First-principles data

Task: estimate the SevenNet-l3i5 (machine-learned potential) result for Hf2In2O7 (C2/m) (remark: without LO-TO splitting).
Answer: highest optical phonon frequency at Γ 876 cm^-1

Q: What does SevenNet-l3i5 (machine-learned potential) give for CdInAlO4 (R3m) (remark: without LO-TO splitting)?
A: The highest optical phonon frequency at Γ is 653 cm^-1.

Task: estimate the DFT-PBE result for CoIrSi2 (P21) (remark: without LO-TO splitting).
Answer: highest optical phonon frequency at Γ 406 cm^-1

Task: estimate the MACE-MPA-0 (machine-learned potential) result for C2N3Ti5 (Immm) (remark: without LO-TO splitting).
Answer: highest optical phonon frequency at Γ 625 cm^-1